Computed values

* VBaI₄ in P2/m: vdW-DF-cx (remark: doubtful) hole effective mass (harmonic mean over directions) 2.406 m_e
* ZrLiCsF₆ in P312, under biaxial strain of +3% in the (0001) plane: SG4 (remark: doubtful) hole effective mass (harmonic mean over directions) 3.207 m_e